Computed values

r2SCAN+rVV10 predicts that Pb at the Bi position in NbBiMnO5 (P1) (1 in 4) has a net spin magnetisation per cell of 1 μB and a largest on-site spin moment of 4.287 μB. PBEsol gives Sc at the Te position (3-fold site) in Ga2Te5 (digallium pentatelluride) (I4/m) (1 in 20) (remark: doubtful: the moment doesn't fit the electron count, so bands are partly filled on this k-mesh) a net spin magnetisation per cell of 0.857 μB and a largest on-site spin moment of 0.174 μB.